DFT results

LAK run on Al2B3N5 (space group R3m) (remark: doubtful: it includes the strain energy of another functional's geometry) finished: formation energy = -1.1 eV per atom
PBE run on zinc-blende cadmium telluride finished: hole mass (harmonic mean over directions) = 0.139 m_e [measured: hole mass = 0.72 m_e]